First-principles data

ScSi2 (Cmcm, No. 63) by LDA => density of states within about 0.2 eV of the Fermi energy 0.361 states/eV per atom